First-principles data

Formula  Space group  Functional  Result
C12H42Cl14N6Pb  P-1  r²SCAN+rVV10  ΔEf -0.47 eV per atom
CdCl6In2Mg  P4mm, tetragonal  r²SCAN+rVV10  energy above the ground-state hull 44 meV atom⁻¹; E_coh per atom 3.09 eV per atom; theoretical density 3.71 g/cc
C13H14Cl2SiZr  P-1, triclinic  r²SCAN+rVV10  4d orbital population per Zr atom (occupied states) 2.4; 3p orbital population per Si atom (occupied states) 1.9; 2p orbital population per C atom (occupied states) 3.2; 1s orbital population per H atom (occupied states) 0.7; mean energy of the filled hydrogen 1s states measured from the valence band edge -5.63 eV; 3p orbital population per Cl atom (occupied states) 5.5
LiPS2Se  C2/m, monoclinic  r2SCAN  electron effective mass m* along a direction tilted 10° from the reciprocal axis a* 0.86 m_0; me* along b 1.1 m_0; conduction-band effective mass at 10° from the c axis 5.2 m_0
O8PuTh3  R-3m, rhombohedral  r2SCAN  V/N 14.3 Å³/atom
CdCeI6  P-31m, trigonal  r²SCAN+rVV10  EFG Vzz (Cd) -1.43 ×10²¹ V/m²; Cd-site field-gradient asymmetry parameter 0.01; EFG Vzz (I) 21.6 ×10²¹ V/m²; I-site field-gradient asymmetry parameter 0.93; absolute value of the nuclear quadrupole coupling constant of iodine 359 MHz; frequency of the uppermost I NQR line 96.2 MHz
CoNSr  P42/mmc, tetragonal  r2SCAN  intraband plasma frequency 0.59 eV; root-mean-square Fermi velocity 2.33 ×10⁵ m/s; λ × ρ0 477 ×10⁻¹⁶ Ω m²; minimum plasma energy ħω_p 0.30 eV; plasma frequency along the direction where it is highest 0.93 eV; best-axis ρλ 258 ×10⁻¹⁶ Ω m²
LaPdRuY  F-43m, cubic  r2SCAN  optical absorption per unit volume of a small spherical particle in water between 400 and 700 nm 17 μm²/μm³; optical absorption per unit volume of a small spherical particle in water between 700 and 1350 nm 5.1 μm²/μm³